Simulation summary

RPBE//rev-vdW-DF2 run on Rh(EtCp)(CO)2 adsorbed on Rh(111) precovered with 10.2 H per nm², 1.57 nm² cell (remark: the same calculation in rev-vdW-DF2 missed its lab check on clean surfaces) finished: adsorption energy ΔE_ads (exothermic negative) = -1.09 eV
rev-vdW-DF2 run on Al(C2H5)2(acac)* on Al–Ru-terminated RuAl(110), acac: acetylacetonate (remark: this method missed its lab check) finished: adsorption energy ΔE_ads (exothermic negative) = -2.54 eV, formation energy relative to Al(s), CH4(g), H2O(g) and H2(g) = 3.70 eV